Task: estimate the OFR2 result for Si substituting for As in Al4N2PAs [P3m1] (1 in 4).
Answer: average DOS within approximately ±0.4 eV of the Fermi level 0.080 states/eV per atom

Q: What does HSE06 give for a (110)-oriented surface of tetragonal Co2GeZn [P4/mmm, No. 123] (8.0 Å slab) (remark: doubtful: it includes the strain energy of another functional's geometry)?
A: The specific surface energy is 1.46 J/m².

Task: estimate the r2SCAN+rVV10 result for a (110)-oriented surface of tetragonal Ni3RuY4 [P4/mmm, No. 123] (4.7 Å slab).
Answer: vacuum work function 3.12 eV

Task: estimate the PBEsol result for a free-standing 2D crystal of rhombohedral Bi2Po2S [R-3m, No. 166] (1 ML).
Answer: calculated lowest direct bandgap 0.717 eV

Q: What does HISS give for a (010)-oriented surface of laurionite-type HIOSr (10.5 Å slab)?
A: The ionization potential is 6.19 eV.

Task: estimate the MACE-MPA-0 (machine-learned potential) result for orthorhombic CoCu7Pd [Imm2, No. 44].
Answer: v_t (polycrystal) 2.416 km/s and Debye characteristic temperature from elastic data 348.9 K

Task: estimate the HSE12 result for a (010)-oriented surface of orthorhombic ordered GaP0.2Sb0.8 [Imm2, No. 44] (10.6 Å slab).
Answer: electron affinity (EA) 3.72 eV

Task: estimate the HSE06 result for a neutral Si-site vacancy in tetragonal CaNRhSi [P4/nmm, No. 129] (32-atom supercell, referenced to the pure elements) (remark: doubtful: it includes the strain energy of another functional's geometry).
Answer: formation energy 6.16 eV

Task: estimate the PBEsol result for a (311)-oriented surface of L12 CrPt3 (7.0 Å slab).
Answer: calculated band-gap energy 0.00 eV

Task: estimate the r²SCAN result for In substituting for V in Ta2VO6 [P42/mnm] (1 in 4) (remark: not the ground state).
Answer: length of lattice vector a 4.784 angstrom, c-axis lattice parameter 9.202 angstrom, mean dopant–neighbour distance over the 6 closest atoms 2.153 angstrom and ΔV/V (per-atom volumes) 1.500 %

Task: estimate the EAM (force field) result for a (111)-oriented surface of L1₂-ordered AgPd3 (6.8 Å slab).
Answer: specific surface energy 1.35 J/m²

Task: estimate the r²SCAN result for monoclinic Al5Cu3Ir2 [C2/m, No. 12].
Answer: mean atomic volume 14.3 Å³ per atom

Q: What does PET-OMat-S (machine-learned potential) give for substitutional Y on the Nb site in cubic NbW2 [Fd-3m, No. 227] (1 of 8 replaced)?
A: The ΔE_sub is -0.13 eV.

Task: estimate the PBEsol result for a (110) film of Fe2PtAu (about 8 Å thick).
Answer: length of lattice vector a 3.833 angstrom, cell length b 7.570 angstrom, mean nearest-neighbour (NN) spacing 2.620 angstrom and z_max − z_min of the atomic positions 6.015 angstrom

Task: estimate the HSE06 result for HfSiO4 [I41/amd].
Answer: m_e* 3.10 mₑ

Task: estimate the HSE06 result for a (100)-oriented surface of monoclinic AlFe6Ga2 [C2/m, No. 12] (3.9 Å slab) (remark: doubtful: the cells may differ in a second way, such as a distortion that only some of them made, so their differences needn't come from the stated change).
Answer: average DOS within approximately ±0.2 eV of the Fermi level 0.291 states/eV per atom and spin polarization around the Fermi energy -4.60 %